Simulation summary

| crystal | space group | method | theoretical band gap Eg [eV] |
|---|---|---|---|
| BiSbTe2Se | R-3m | HSE | 0.44 |